First-principles data

When Ca2NI (P63/mmc) (+1% (10-10) biaxial strain) is calculated with r2SCAN+D3(BJ)-ATM (remark: without LO-TO splitting), the top zone-centre optical mode is 471 cm⁻¹.
We ran DFT-HSE06 on BaSrPb4As4 (P2/m) (remark: doubtful: the gap is so narrow that the bands may be crossed or inverted) and found that its theoretical minimum direct band gap is 0.133 eV.
We ran EAM (force field) on TiAuAl (P-6m2) (remark: doubtful: it relaxed to a cell whose proportions differ from the given one's by over 8%) and found that its Debye temperature derived from elastic moduli is 212.9 K.
When Ba2YAlO5 (Imma) is calculated with DFT-r2SCAN, the density is 5.380 g/cm³, the mean distance to the closest neighbouring atom is 2.121 Å, the cell length a is 5.998 Å, the b lattice parameter is 15.35 Å, the c-axis lattice parameter is 6.309 Å and the avg. NN distance at the Y site (6 neighbors) is 2.246 Å.
We ran optB86b-vdW on Ir2Co4AlGa5 (I4/mmm) and found that its electronic density of states near the Fermi level (within about 0.4 eV) is 0.467 states/eV per atom, its spin polarization near the Fermi level is 11.17 % and its largest local magnetic moment (spin contribution) is 0.279 μB.
We ran DFT-r2SCAN on Pd3Mg (I4/mmm) and found that its electronic density of states near the Fermi level (within about 0.2 eV) is 0.600 states/eV per atom and its avg. Fermi velocity vF is 3.053 10⁵ m/s.
We ran MACE-MPA-0 (machine-learned potential) on VWRhPt (Pmmm) and found that its enthalpy of formation is -0.36 eV/atom.
We ran DFT-PBEsol on Ta2WO8 (Cm) (under biaxial strain of +2.25% in the (001) plane, other dimensions fixed) and found that its energy relative to the unstrained structure is 23.99 meV atom⁻¹ and its average in-plane stress (tensile positive) is 11.82 GPa.
When strontium disulfide (I4/mcm) is calculated with DFT-r2SCAN, the elastic stiffness coefficient c33 is 94.95 GPa, the elastic stiffness coefficient c44 is 28.10 GPa, the ν (Hill average) is 0.252, the isotropic aggregate VP is 5.211 km/s, the speed of sound (shear waves, polycrystal) is 3.000 km/s and the Debye temperature derived from elastic moduli is 343.6 K.
When W2Co3Al (Cmmm) (constrained to the Ti2Co3Al lattice) is calculated with OFR2, the magnetic moment is 0.86 μB/atom.
When KNa2SbO4 (I-42m) is calculated with SevenNet-0+D3(BJ) (machine-learned potential), the incompressibility is 36 GPa.
We ran DFT (LDA) on LaYCu2O6 (R32) and found that its mean atomic volume is 10.7 Å³ per atom.
When InGaAlBAsN3 (P1) is calculated with PET-MAD-S 1.6 (machine-learned potential), the G_VRH is 77.71 GPa, the modulus of elasticity (Hill average) is 199.1 GPa, the maximum zone-centre vibrational frequency of the computational cell is 801.6 cm⁻¹, the alloy formation enthalpy from the I-4 parent compounds InGaAlBAs4 and InGaAlBN4 is 256.9 meV atom⁻¹, the ν (Hill average) is 0.281 and the isotropic aggregate VP is 6.766 km/s.
We ran r2SCAN+SOC on HfPtGa (P-6m2) and found that its enthalpy of formation is -0.91 eV/atom.
When LiVF6 (C2/m) is calculated with r2SCAN+D3(BJ), the enthalpy of formation is -3.04 eV/atom.
When Ta2VAlN2 (P4/nmm) is calculated with DFT-HSE06, the enthalpy of formation is -0.77 eV/atom.
Measurements on SrF2 (Fm-3m) find a thermal conductivity of 0.1 W/(cm K). When cubic strontium fluoride is calculated with DFT-r2SCAN (remark: doubtful: two programs disagree under PBEsol), the κl,avg (300 K) is 10.70 W/mK and the directionally averaged lattice thermal conductivity at 300 K without isotope scattering is 10.72 W/mK.
When Ca2PCl (R-3m) is calculated with DFT-PBEsol, the Debye temperature derived from elastic moduli is 350.9 K.
We ran DFT-r2SCAN on ZrRu2Si2 (I4/mmm) and found that its ρλ along the c-axis is 9.899 10⁻¹⁶ Ω m².
We ran DFT-HSE06 on SiGeN2O (P1) (-0.75% (001) biaxial strain) (remark: without LO-TO splitting) and found that its top zone-centre optical mode is 980 cm⁻¹.
When Sc2CaSnO6 (R3) is calculated with DFT (LDA), the theoretical Eg is 3.57 eV.
When Mn2Fe7 (P-31m) is calculated with PET-OMat-S (machine-learned potential) (remark: not the ground state), the elastic stiffness coefficient c44 is 64.39 GPa, the ν (Hill average) is -0.407, the isotropic aggregate VP is 3.583 km/s, the speed of sound (shear waves, polycrystal) is 2.877 km/s and the Debye temperature derived from elastic moduli is 411.4 K.
When LiTlCl2 (Cmcm) (-3% biaxial strain in the (010) plane) is calculated with DFT-PBEsol, the mean clamped-ion dielectric constant is 3.910 and the static refractive index n(0) averaged over directions is 1.977.
When delafossite PdCoO2 (R-3m) (+0.75% uniaxial strain along [1-100]) is calculated with MACE-MPA-0 (machine-learned potential), the energy relative to the unstrained structure is 0.246 meV atom⁻¹ and the σ_uniaxial (tensile > 0) is 0.951 GPa.